the gas-phase reaction SiI(OMe)3 → Si(OMe)3 + I / PBE0-D3(BJ) / reactant Si-I distance to the leaving group: 2.460 angstrom / total Mayer-Wiberg bond order to the leaving ligand: 0.86 / relaxed force constant of the breaking bond: 166 N/m / Q_Bader(L), L = leaving ligand, reactant geometry: -0.65 e / bond snapping energy (electronic, unrelaxed fragments): 380 kJ mol⁻¹
gas-phase reaction SiI2 → SiI + I / PBE0-D3(BJ) / reactant Si-I distance to the leaving group: 2.475 angstrom / total Mayer-Wiberg bond order to the leaving ligand: 1.20 / relaxed force constant of the breaking bond: 156 N/m / Q_Bader(L), L = leaving ligand, reactant geometry: -0.52 e / bond snapping energy (electronic, unrelaxed fragments): 313 kJ mol⁻¹